When B2 rhodium aluminide is calculated with PBE, the electronic DOS in a window of about ±0.2 eV centered on the Fermi energy is 0.277 states/eV per atom and the ⟨vF⟩ is 5.048 10⁵ m/s.
When CdPb2S2Se in I4/mmm is calculated with PBEsol, the electronic DOS in a window of about ±0.2 eV centered on the Fermi energy is 0.029 states/eV per atom.
We ran MS2 on beta-LiPb and found that its electronic DOS in a window of about ±0.2 eV centered on the Fermi energy is 0.327 states/eV per atom and its ⟨vF⟩ is 14.66 10⁵ m/s.
When CsCl-type RuTi is calculated with PBE, the electronic DOS in a window of about ±0.2 eV centered on the Fermi energy is 0.271 states/eV per atom and the ⟨vF⟩ is 6.278 10⁵ m/s.
When TiMo in Pm-3m is calculated with AM05, the electronic DOS in a window of about ±0.2 eV centered on the Fermi energy is 1.676 states/eV per atom and the ⟨vF⟩ is 4.302 10⁵ m/s.
We ran PBEsol on WSi in Pm-3m (on the lattice of RuSi) and found that its electronic DOS in a window of about ±0.2 eV centered on the Fermi energy is 0.949 states/eV per atom and its ⟨vF⟩ is 5.328 10⁵ m/s.
We ran PW91 on rocksalt titanium nitride and found that its electronic DOS in a window of about ±0.2 eV centered on the Fermi energy is 0.432 states/eV per atom, its ⟨vF⟩ is 6.896 10⁵ m/s, its free-carrier plasma energy averaged over all directions is 7.620 eV and its mean ρ0 × λ over crystal directions is 6.060 10⁻¹⁶ Ω m². In the lab, it shows a plasma energy of 7 eV.
We ran PBE on Sr2CuO3 in Immm and found that its electronic DOS in a window of about ±0.2 eV centered on the Fermi energy is 0.117 states/eV per atom.
We ran rev-vdW-DF2 on Ag2NbTa in P4/mmm (fixed TaNbRu2 cell) and found that its electronic DOS in a window of about ±0.2 eV centered on the Fermi energy is 1.076 states/eV per atom and its ⟨vF⟩ is 2.994 10⁵ m/s.
We ran LDA on rutile ruthenium dioxide (+0.5% uniaxial strain parallel to [001]) and found that its electronic DOS in a window of about ±0.2 eV centered on the Fermi energy is 0.555 states/eV per atom, its E_strained − E_unstrained is 0.305 meV per atom and its σ_uniaxial (tensile > 0) is 2.233 GPa.
We ran r2SCAN on α-Zr in P63/mmc (at 4.5 GPa) and found that its electronic DOS in a window of about ±0.2 eV centered on the Fermi energy is 0.825 states/eV per atom and its ⟨vF⟩ is 3.864 10⁵ m/s.
When Ti2CGe MAX phase in P63/mmc is calculated with PBE (remark: doubtful), the electronic DOS in a window of about ±0.2 eV centered on the Fermi energy is 0.393 states/eV per atom.
We ran r2SCAN on AlMoRu2 in Fm-3m and found that its electronic DOS in a window of about ±0.2 eV centered on the Fermi energy is 1.145 states/eV per atom and its ⟨vF⟩ is 2.306 10⁵ m/s.
We ran PBE on Mo5NbPt2 in P-4m2 and found that its electronic DOS in a window of about ±0.2 eV centered on the Fermi energy is 1.114 states/eV per atom.
We ran PBE on antiperovskite CCdNi3 and found that its electronic DOS in a window of about ±0.2 eV centered on the Fermi energy is 0.816 states/eV per atom.
We ran PBEsol on palladium antimonide (PdSb) in P6_3/mmc (fixed NiSb cell) and found that its electronic DOS in a window of about ±0.2 eV centered on the Fermi energy is 0.356 states/eV per atom and its ⟨vF⟩ is 8.367 10⁵ m/s.
When HfTiC in R3m is calculated with PBEsol, the electronic DOS in a window of about ±0.2 eV centered on the Fermi energy is 0.575 states/eV per atom and the ⟨vF⟩ is 3.266 10⁵ m/s.
When Ag2AlNi in F-43m (fixed NiCu2Al cell) is calculated with PBEsol, the electronic DOS in a window of about ±0.2 eV centered on the Fermi energy is 0.326 states/eV per atom, the ⟨vF⟩ is 10.06 10⁵ m/s, the elastic stiffness c11 is 380.8 GPa, the elastic stiffness c12 is 385.1 GPa, the elastic stiffness c44 is 137.0 GPa and the max. atomic spin moment ms is 0.000 μ_B.
We ran PBE+D3(BJ) on anti-CdI2-type silver subfluoride (-1% uniaxial strain parallel to [1-100]) and found that its electronic DOS in a window of about ±0.2 eV centered on the Fermi energy is 0.119 states/eV per atom.
When Ta in Im-3m is calculated with revPBE, the electronic DOS in a window of about ±0.2 eV centered on the Fermi energy is 1.353 states/eV per atom, the ⟨vF⟩ is 5.838 10⁵ m/s, the free-carrier plasma energy averaged over all directions is 8.615 eV and the mean ρ0 × λ over crystal directions is 4.350 10⁻¹⁶ Ω m². In experiments on it, the plasma energy is 6.2 eV.
When CN2Zr3 in I4/mmm is calculated with rev-vdW-DF2, the electronic DOS in a window of about ±0.2 eV centered on the Fermi energy is 0.276 states/eV per atom.
We ran PBEsol on SrZn2Ge2 in I4/mmm (on the lattice of SrNi2Ge2) and found that its electronic DOS in a window of about ±0.2 eV centered on the Fermi energy is 0.263 states/eV per atom.
When CdSi2 in P-3m1 is calculated with PBEsol, the electronic DOS in a window of about ±0.2 eV centered on the Fermi energy is 0.251 states/eV per atom, the ⟨vF⟩ is 10.63 10⁵ m/s, the free-carrier plasma energy averaged over all directions is 6.701 eV, the basal-plane Drude plasma energy ħω_p is 6.667 eV, the c-axis unscreened plasma energy is 6.769 eV and the mean ρ0 × λ over crystal directions is 13.45 10⁻¹⁶ Ω m².
When B2 GaRh is calculated with r²SCAN+SOC, the electronic DOS in a window of about ±0.2 eV centered on the Fermi energy is 0.395 states/eV per atom and the ⟨vF⟩ is 4.900 10⁵ m/s.